Simulation summary

Q: What does rev-vdW-DF2 give for orthorhombic ordered Zr$_{1.5}$Ti$_{0.5}$TaGe$_{2}$ (#38)?
A: The calculated band gap is 0.00 eV.